Calculated properties

Crystal, Theory, Remark, Result
F-43m AlAs(100) on Pnma Sr2Ge(001), r2SCAN+rVV10, -, interfacial work of separation 1.27 J/m^2; d_min (film–substrate) 2.45 Å; interfacial dipole shift 2.79 eV
rhombohedral RbTmS2 (10-14)/zinc-blende AlSb (110), r2SCAN+rVV10, -, interfacial work of separation 0.498 J/m^2; d_min (film–substrate) 2.35 Å; interfacial dipole shift -1.53 eV
fcc Pt (110)/cubic TlBr (110), r2SCAN+rVV10, this method failed a lab check: work of separation, interfacial work of separation 1.50 J/m^2
hexagonal La (0001)/scheelite CaWO4 (112), r2SCAN+rVV10, this method failed a lab check: work of separation, interfacial work of separation 1.84 J/m^2
rhombohedral BaSnF6 (10-10)/tetragonal SrMoO4 (001), r2SCAN+rVV10, -, interfacial work of separation 0.621 J/m^2; d_min (film–substrate) 2.47 Å; interfacial dipole shift 0.282 eV
InSe (0001) [P63/mmc]/tetragonal Ga2Te5 (100), r2SCAN+rVV10, -, interfacial work of separation 0.182 J/m^2; d_min (film–substrate) 3.65 Å; interfacial dipole shift 0.0559 eV
"tetragonal ZnF2 (100)/tetragonal SnO2 (110), coincidence cell 4", r2SCAN+rVV10, -, interfacial work of separation 1.54 J/m^2; d_min (film–substrate) 1.90 Å; interfacial dipole shift 0.0721 eV
rock-salt NaI (110)/hexagonal CaP (10-10), r2SCAN+rVV10, -, interfacial work of separation 0.733 J/m^2; d_min (film–substrate) 2.74 Å; interfacial dipole shift -0.359 eV
hexagonal PbI2 (0001)/rhombohedral MoS2 (0001), r2SCAN+rVV10, -, interfacial work of separation 0.207 J/m^2; d_min (film–substrate) 3.67 Å; interfacial dipole shift -0.0693 eV
"cubic Ir (110)/AlB2-type YSi2 (10-11), coincidence cell 3", r2SCAN+rVV10, -, interfacial work of separation 4.99 J/m^2; d_min (film–substrate) 2.31 Å; Φ(Ir) − Φ(YSi2) 0.775 eV
rhombohedral CaPtF6 (10-11)/orthorhombic GeAsSe (001), r2SCAN+rVV10, -, interfacial work of separation 0.244 J/m^2; d_min (film–substrate) 2.89 Å; interfacial dipole shift 0.392 eV
cubic K2SnCl6 (100)/orthorhombic AlGaN2 (010) [wurtzite (10-10)], r2SCAN+rVV10, -, interfacial work of separation 0.470 J/m^2; d_min (film–substrate) 2.47 Å; interfacial dipole shift -2.33 eV
cubic TiN (100)/cubic Ca (100), r2SCAN+rVV10, -, interfacial work of separation 0.901 J/m^2; d_min (film–substrate) 2.51 Å; Φ(TiN) − Φ(Ca) -0.0454 eV
tetragonal CuInS2 (110)/cubic Si (110), r2SCAN+rVV10, -, interfacial work of separation 2.20 J/m^2; d_min (film–substrate) 2.23 Å; interfacial dipole shift -0.233 eV
"cubic ZnSe (110)/stannite Ag2ZnSnS4 (103), coincidence cell 3", r2SCAN+rVV10, -, interfacial work of separation 0.574 J/m^2; d_min (film–substrate) 2.32 Å; interfacial dipole shift -0.102 eV
tetragonal CaMoO4 (001)/monoclinic HfZrO4 (001) [ferroelectric hafnia (100)], r2SCAN+rVV10, -, interfacial work of separation 2.19 J/m^2; d_min (film–substrate) 2.21 Å; interfacial dipole shift -0.810 eV
hexagonal ZnO (10-10)/monoclinic BiVO4 (11-1), r2SCAN+rVV10, -, interfacial work of separation 0.992 J/m^2; d_min (film–substrate) 1.97 Å; interfacial dipole shift 0.467 eV
"P63/mmc C(0001) on R-3c InF3(01-12), fit 2", r2SCAN+rVV10, this method failed a lab check: work of separation, interfacial work of separation 0.0753 J/m^2
P213 RhSi(111) on P63mc ZnO(0001)A, r2SCAN+rVV10, this method failed a lab check: work of separation, interfacial work of separation 3.41 J/m^2
cubic AlP (110)/cubic Si (110), r2SCAN+rVV10, -, interfacial work of separation 2.75 J/m^2; d_min (film–substrate) 2.29 Å; interfacial dipole shift -0.417 eV
Cmcm Zr3AlN(001) on P63mc GaN(11-20), r2SCAN+rVV10, this method failed a lab check: work of separation, interfacial work of separation 2.61 J/m^2
wurtzite-derived Mg2PN3 (100)/rhombohedral ZnSnF6 (11-20), r2SCAN+rVV10, -, interfacial work of separation 1.43 J/m^2; d_min (film–substrate) 1.86 Å; interfacial dipole shift -2.38 eV
"tetragonal CrO2 (100)/bcc Na (100), coincidence cell 2", r2SCAN+rVV10, -, interfacial work of separation 2.85 J/m^2; d_min (film–substrate) 2.21 Å; Φ(CrO2) − Φ(Na) 3.76 eV
hexagonal LaZn5 (11-21)/orthorhombic AlGaN2 (010) [wurtzite (10-10)], r2SCAN+rVV10, this method failed a lab check: work of separation, interfacial work of separation 2.21 J/m^2
R-3m RbSmS2(10-14) on Imma Zn2SnO4(001) [spinel (100)], r2SCAN+rVV10, -, interfacial work of separation 1.24 J/m^2; d_min (film–substrate) 2.21 Å; interfacial dipole shift -0.385 eV
rutile RuO2 (110)/hexagonal La (0001), r2SCAN+rVV10, -, interfacial work of separation 4.94 J/m^2; d_min (film–substrate) 2.23 Å; Φ(RuO2) − Φ(La) 2.22 eV
interface between Ta (110) and baddeleyite-type ZrO2 (001), r2SCAN+rVV10, this method failed a lab check: a work of adhesion's change between two substrates, interfacial work of separation 2.56 J/m^2; work of adhesion (capped at twice the metal surface energy) 2.56 J/m^2; wetting angle θ 96.0 °
"fcc Au (110)/tetragonal SnO2 (100), coincidence cell 2", r2SCAN+rVV10, this method failed a lab check: work of separation, interfacial work of separation 0.936 J/m^2
F-43m CuI(100) on P21/c NdSe2(100), r2SCAN+rVV10, -, interfacial work of separation 0.723 J/m^2; d_min (film–substrate) 2.48 Å; interfacial dipole shift 0.244 eV
Fm-3m NaF(100) on I-42m Zr3GeO8(001), r2SCAN+rVV10, -, interfacial work of separation 0.518 J/m^2; d_min (film–substrate) 2.14 Å; interfacial dipole shift -1.89 eV
I4/m Ta4N5(001) on Fm-3m NaF(100), r2SCAN+rVV10, this method failed a lab check: work of separation, interfacial work of separation 0.630 J/m^2
hexagonal LaZn5 (11-21)/hexagonal BaAgSb (10-10), r2SCAN+rVV10, this method failed a lab check: work of separation, interfacial work of separation 1.10 J/m^2